Calculated properties

According to AM05, CaAgZnAl2 in Imm2, No. 44 has a ΔEf of -0.19 eV atom⁻¹.
At the BEEF-vdW level, Sc4Pt4Bi3Sb in P-43m, No. 215 shows a ΔEf of -0.92 eV atom⁻¹.